Simulation summary

Crystal & Case & Theory & Remark & Total spin moment in charge state +3 [Bohr magnetons] & H–O bond length, the shortest bond of the H atom, in charge state +3 [angstrom] & Q(H) from IAO analysis, charge state +3 [e] \\
\hline
V_O–H complex near the m-HfO2(001)/a-SiO2 interface & 2.0 Å into the a-SiO2 from interface 1 & hybrid DFT (HSE06) & one site in one model; the passivant doesn't stay bonded at the defect & 0.00 & 0.963 & 0.43 \\